Computed values

r2SCAN+D4 run on InAlSb2 in P3m1, (11-20) surface, 8.9 Å film finished: calculated lowest direct bandgap = 1.563 eV
optB88-vdW run on Sn2SSeTe2 in P3m1, Bi substituting for Te (site 1 of 2), 1 in 8 (remark: doubtful: it includes the strain energy of another functional's geometry) finished: substitutional energy = -0.13 eV